Computed values

1. C15 LaRu2 (Fd-3m): DFT (PBE) N(E) within ~0.4 eV of EF 1.447 states/eV per atom